Computed values

PBEsol run on zeta-Fe2N-type CV2(110) surface, 10.6-Å-thick slab finished: electron work function = 3.19 eV
LDA run on PdTiZr(001) surface (P4/nmm, tetragonal), 10.5-Å-thick slab finished: electron work function = 4.29 eV
HISS run on Ta8Ru (I4/mmm), (110) surface, 13.8 Å film finished: electron work function = 5.09 eV
vdW-DF-cx run on ZnLaAs2, film with its surfaces parallel to the (100) planes, approximately 8 Å thick, indexed in the ordered unit cell, with Mg on the outermost Zn sites finished: electron work function = 3.79 eV
PBEsol run on TiTa4C5(010) surface (Immm, orthorhombic), 8.8-Å-thick slab finished: electron work function = 3.63 eV
HSE06 run on PdCoTiZr(110) surface (P4mm, tetragonal), 4.2-Å-thick slab finished: electron work function = 3.74 eV
rev-vdW-DF2 run on Cu3Sr(11-20) surface (R-3m, rhombohedral), 8.3-Å-thick slab finished: electron work function = 3.61 eV
PBEsol run on In2Rh, film with its surfaces parallel to the (10-10) planes, thickness ~13 Å, Ga replacing the outermost In atoms finished: electron work function = 4.49 eV
r²SCAN run on PdTiP, film with its surfaces parallel to the (001) planes, approximately 11 Å thick, indexed in the ordered unit cell, with Hf on the outermost Ti sites finished: electron work function = 3.76 eV
r²SCAN run on Ti2Mo2N3 (I4/mmm), (100) surface, 10.5 Å film finished: electron work function = 3.30 eV
HSE06 run on Mo3Ti2(11-20) surface (R-3m, rhombohedral), 11.0-Å-thick slab finished: electron work function = 4.74 eV
LDA run on InRh4Se8(001) surface (F-43m, cubic), 5.3-Å-thick slab finished: electron work function = 5.11 eV
PBEsol run on CuCo3(110) surface (P4/mmm, tetragonal), 8.7-Å-thick slab finished: electron work function = 4.79 eV
PBEsol run on CuFe2Zr3(110) surface (P4/mmm, tetragonal), 4.4-Å-thick slab finished: electron work function = 3.80 eV
HSE06 run on Pd8Si2P(110) surface (C2/m, monoclinic), 11.6-Å-thick slab finished: electron work function = 4.49 eV
HSE06 run on iridium trioxide(11-20) surface (R-3c, rhombohedral), 12.0-Å-thick slab finished: electron work function = 7.03 eV
HSE03 run on In5Ag2Sr, film with its surfaces parallel to the (010) planes, approximately 12 Å thick, indexed in the ordered unit cell, with Pb on the outermost In sites finished: electron work function = 3.66 eV
r²SCAN run on Sn2AgAu3(100) surface (Cmcm, orthorhombic), 12.0-Å-thick slab finished: electron work function = 4.30 eV
HSE06 run on Al2Zn2Au5(001) surface (C2/m, monoclinic), 15.5-Å-thick slab finished: electron work function = 4.46 eV
r²SCAN run on Pt2Co(110) surface (I4/mmm, tetragonal), 5.7-Å-thick slab finished: electron work function = 5.26 eV
r²SCAN run on ZnRuBaP(100) surface (P4/nmm, tetragonal), 5.9-Å-thick slab finished: electron work function = 3.16 eV
vdW-DF-cx run on MgCaSb2(100) surface (Pmmn, orthorhombic), 6.5-Å-thick slab finished: electron work function = 4.01 eV
r²SCAN run on NiPd5(101) surface (P4/mmm, tetragonal), 5.3-Å-thick slab finished: electron work function = 4.89 eV
HISS run on Au2Ca3Sr4(010) surface (C2/m, monoclinic), 6.2-Å-thick slab finished: electron work function = 2.69 eV
PBEsol run on Pt2SSe3, P_Se defect (site 2 of 2) in a sheet, 1 of 12 replaced finished: electron work function = 5.30 eV
mBEEF run on CuSc2Y(110) surface (Cmcm, orthorhombic), 12.7-Å-thick slab finished: electron work function = 3.39 eV
r²SCAN run on BiSc3Te2(110) surface (I4/mmm, tetragonal), 11.7-Å-thick slab finished: electron work function = 3.54 eV
r²SCAN run on MoNb8(110) surface (I4/mmm, tetragonal), 13.8-Å-thick slab finished: electron work function = 4.58 eV
HSE06 run on ZnAgPd3(001) surface (C2/m, monoclinic), 7.0-Å-thick slab finished: electron work function = 4.38 eV
HSE06 run on Co3RbO6(010) surface (C2/m, monoclinic), 16.8-Å-thick slab (remark: doubtful) finished: electron work function = 5.66 eV
r²SCAN run on Ga4Ba9(110) surface (I4/m, tetragonal), 9.4-Å-thick slab finished: electron work function = 2.17 eV
PBEsol run on Mo8WNb2(110) surface (C2/m, monoclinic), 9.3-Å-thick slab finished: electron work function = 3.82 eV